When the reaction S-S + CH3OH → S-OCH3 + H-S of one molecule with one S-S bond in amorphous phase of GeS2 (representative 2.05 Å S–S bond, attacked S with 1 S + 1 Ge neighbours, leaving S with 1 S + 1 Ge at 93° to the bond) is calculated with PBE0-D3(BJ) on r2SCAN+rVV10 geometries (remark: a learned potential made the glass; the highest of 2 saddles), the calculated gap of the cell at Γ (at the transition state) is 2.21 eV. When the reaction Si-O + HF → Si-F + H-O of one molecule with one Si-O bond in amorphous phase of CaMgSi2O6 (for one 1.6 Å Si–O bond chosen for a low-energy transition state, attacked Si bonded to 4 O, leaving O bonded to 1 Si and 2 Ca at 94° and 134° to that bond) is calculated with PBE0-D3(BJ) on r2SCAN+rVV10 geometries (remark: a learned potential made the glass; the attacked bond doesn't fully break), the calculated gap of the cell at Γ (at the transition state) is 6.45 eV and the calculated gap of the cell at Γ (in the product) is 6.44 eV.